Computed values

ordered Ga0.25Al0.75P (P-43m), In(Ga) center, ordered structure, atoms exchanged with the bulk elements by HSE06 (remark: not checked against measurements) => formation energy with Fermi level in mid gap 0.47 eV, most stable charge with Fermi level in mid gap 0.00 e, formation energy with Fermi level at valence band top (charge 0) 0.47 eV
BiSbTe3 (P2/m), C on Te's site, an ordered alloy, on the 1a site with 4 Sb + 2 Bi neighbours at a mean 3.21 Å, with the pure elements as reservoirs by rev-vdW-DF2 with HSE06 band edges (remark: an unsure finite-size correction; not checked against measurements) => formation energy with Fermi level in mid gap 4.36 eV, most stable charge with Fermi level in mid gap -2 e
YAl3N4 (Cm), Li(Y) center, ordered structure, atoms exchanged with the bulk elements by HSE06 (remark: not converged with the cell's size; a hybrid suits this metal reservoir poorly; not checked against measurements) => formation energy with Fermi level in mid gap 3.19 eV, most stable charge with Fermi level in mid gap 0.00 e, formation energy with Fermi level at valence band top (charge 0) 3.19 eV
ordered Ga0.75Al0.25P (P-43m), Cr(Al) center, ordered structure, atoms exchanged with the bulk elements by HSE06 (remark: a hybrid suits this metal reservoir poorly; not checked against measurements) => formation energy with Fermi level in mid gap 1.88 eV, most stable charge with Fermi level in mid gap -1 e, formation energy with Fermi level at valence band top (charge +1) 1.56 eV, formation energy with Fermi level at valence band top (charge 0) 1.89 eV, formation energy with Fermi level at valence band top (charge -1) 3.02 eV, formation energy with Fermi level at valence band top (charge -2) 5.11 eV
ordered Mg0.5Zn0.5Se (P-4m2), Fe(Zn) center, ordered structure, atoms exchanged with the bulk elements by HSE06 (remark: a hybrid suits this metal reservoir poorly; not checked against measurements) => formation energy with Fermi level in mid gap 0.38 eV, most stable charge with Fermi level in mid gap 0.00 e, formation energy with Fermi level at valence band top (charge +1) -0.21 eV, formation energy with Fermi level at valence band top (charge 0) 0.38 eV
ordered Mg0.5Zn0.5O (Pmc21), K(i) center, ordered structure, atoms exchanged with the bulk elements by rev-vdW-DF2 with HSE06 band edges (remark: a lower state may be missing; not checked against measurements) => formation energy with Fermi level in mid gap 2.26 eV, most stable charge with Fermi level in mid gap 1 e
Bi3SbTe6 (R-3m), Si(Te) center, ordered alloy, 6c site coordinated by 3 Bi (mean distance 3.07 Å), elemental reservoirs by r2SCAN+rVV10 with HSE06 band edges (remark: not checked against measurements) => formation energy with Fermi level in mid gap 2.27 eV, most stable charge with Fermi level in mid gap -2 e